compound & space group & system & theory & remark & result \\
\hline
Zn5Ga2S8 & I-4m2 & - & PET-OMat-S (machine-learned potential) & - & min. optical phonon freq. at Γ (imag. as negative) 65.17 1/cm; isotropic average of the lattice thermal conductivity tensor at 300 K 11.23 W/(m·K); phonon thermal conductivity κph in the plane normal to c at 300 K 11.01 W/(m·K); c-axis phonon thermal conductivity κph at T = 300 K 11.66 W/(m·K); directionally averaged lattice thermal conductivity at 300 K without isotope scattering 11.55 W/(m·K) \\
D022 VPt3 & - & - & HSE06 hybrid DFT & - & min. optical phonon freq. at Γ (imag. as negative) 88.48 1/cm \\
Hf2 S1 Se5 Zr1 & P3m1 & - & rVV10 & - & min. optical phonon freq. at Γ (imag. as negative) 18.16 1/cm \\
La2 Si1 Zn1 & Fm-3m & - & DFT (PBEsol) & - & min. optical phonon freq. at Γ (imag. as negative) 117.2 1/cm; total EPC strength λ 0.527; electronic mean free path at T = 300 K 5.314 nm \\
B1 Ni2 & I4/mcm & pressurized to 8 GPa & DFT (PBEsol) & - & min. optical phonon freq. at Γ (imag. as negative) 170.5 1/cm \\
Cl6 Cs1 Na2 Sc1 & R3 & - & PET-OMAD-S (machine-learned potential) & - & min. optical phonon freq. at Γ (imag. as negative) 60.49 1/cm \\
Mg3 S1 Te2 & P-3m1 & -1% (10-10) biaxial strain & HSE06 hybrid DFT & - & min. optical phonon freq. at Γ (imag. as negative) 67.60 1/cm \\
O1 Pb1 & P6_3/mmc & - & optB88-vdW & doubtful: the result may have an error that comes from the set-up or the analysis & min. optical phonon freq. at Γ (imag. as negative) -235.1 1/cm \\
Ag1 Cu1 In2 Te4 & I-42m & - & DFT (PBEsol) & - & min. optical phonon freq. at Γ (imag. as negative) 36.70 1/cm \\
wurtzite BN & - & under +2.25% shear between [11-20] and [1-100] & non-SCC DFTB (tight binding) & - & min. optical phonon freq. at Γ (imag. as negative) 461.3 1/cm \\
K1 Li2 O4 V1 & I-42m & pressurized to 2.5 GPa & DFT (PBEsol) & - & min. optical phonon freq. at Γ (imag. as negative) 163.8 1/cm; average electronic part of the relative permittivity 3.318; direction-averaged n(0) 1.822; Δn (ne − no) 0.043 \\
beta-InSe & P63/mmc & +1% uniaxial strain along [11-20] & PET-OMAD-S+D3(BJ) (machine-learned potential) & - & min. optical phonon freq. at Γ (imag. as negative) 20.34 1/cm \\
Au6Pd & P4/mmm & - & DFT (PBEsol) & - & min. optical phonon freq. at Γ (imag. as negative) 58.61 1/cm; phonon-limited in-plane resistivity ρab at 300 K 3.484 uOhm cm; phonon-induced electrical resistivity in the c direction at 300 K 4.141 uOhm cm; total EPC strength λ 0.127; electronic mean free path at T = 300 K 36.50 nm \\
Cu3AsS4 & P-43m & - & PET-OMat-S (machine-learned potential) & - & min. optical phonon freq. at Γ (imag. as negative) 77.91 1/cm \\
Au2 Pd3 Sr1 & P6/mmm & - & DFT (PBEsol) & - & min. optical phonon freq. at Γ (imag. as negative) 40.52 1/cm; phonon-limited in-plane resistivity ρab at 300 K 26.26 uOhm cm; phonon-induced electrical resistivity in the c direction at 300 K 10.31 uOhm cm; total EPC strength λ 0.272; electronic mean free path at T = 300 K 10.75 nm \\
I2 K1 Tl1 & R3m & - & DFT (PBEsol) & - & min. optical phonon freq. at Γ (imag. as negative) 43.06 1/cm; average electronic part of the relative permittivity 4.141; direction-averaged n(0) 2.035; Δn (ne − no) -0.019 \\
Al1 Co2 Mn1 & Fm-3m & +1.6% (001) biaxial strain & HSE06 hybrid DFT & doubtful & min. optical phonon freq. at Γ (imag. as negative) 171.8 1/cm \\
P6 Si1 Sn2 Zn3 & C2 & - & r2SCAN meta-GGA & - & min. optical phonon freq. at Γ (imag. as negative) 83.60 1/cm \\
LiCa2PSe & P4/mmm & -1.5% biaxial strain in the (001) plane & DFT (PBEsol) & - & min. optical phonon freq. at Γ (imag. as negative) -79.60 1/cm \\
C2 Ge5 Si1 & R3m & - & DFT (PBEsol) & - & min. optical phonon freq. at Γ (imag. as negative) 58.11 1/cm \\
Al5InAs6 & P-31m & -3% uniaxial strain along [1-100], other dimensions held & DFT (PBEsol) & - & min. optical phonon freq. at Γ (imag. as negative) 64.47 1/cm \\
GeTa3C3Sn & Amm2 & - & PET-OMat-S (machine-learned potential) & - & min. optical phonon freq. at Γ (imag. as negative) 74.32 1/cm \\
Al3 Cd1 N1 & Pm-3m & - & r2SCAN meta-GGA & - & min. optical phonon freq. at Γ (imag. as negative) 117.6 1/cm \\
Hf1 O4 Zn2 & Imma & - & r2SCAN meta-GGA & - & min. optical phonon freq. at Γ (imag. as negative) 47.41 1/cm \\